DFT results

According to TASK, an In vacancy near the interface of Al2O3 on In-terminated InP(001) (6.5 Å into the InP from interface 1, the upper cation-terminated (001) face of InP against Al2O3, at a site bonded to 4 P) (remark: one site in one model; a metastable level in HSE06; the defect moves or rebonds away from this site; not converged with the cell's size; the same calculation in HSE06 missed its lab check) has an E_t − E_v (+1/0), InP of 0.97 eV. According to TASK, interstitial H close to the interface of HfO2 on the In-terminated (001) surface of InP (0.5 Å into the amorphous HfO2 from interface 2, the lower cation-terminated (001) face of InP against HfO2, bonded to 1 H at charge +1, bonded to 1 Hf + 1 In at charge -1) (remark: one site in one model; one charge is only metastable; the defect moves or rebonds away from this site; the same calculation in HSE06 missed its lab check) has an E_t − E_v (+1/-1), InP of 1.85 eV.